Computed values

When an extra Ga atom in amorphous HfO2 (charge 0, mean over cells' lowest sites) is calculated with HSE06 on r2SCAN geometries (remark: not checked against measurements; a learned potential made the glass; charge or spin leaves the guest in some cells; the glass settled further in some cells), the solution energy (atomic Ga reference) is -0.29 eV. We ran B3LYP-D4/C-PCM on the first intermediate of F⁻ attack on the Si-Ge bond of the SiGe cluster model Si(GeH3)(OH)2-GeH3 in aqueous solution (1 further explicit water, etchant at 1 mol/L, associative path; at this point: adduct) and found that its interatomic distance r(Si-Ge) for the bond to the departing group is 2.423 angstrom, its new Si–F bond length is 1.766 angstrom and its angle between the newly formed bond and the leaving-group bond is 87 degrees.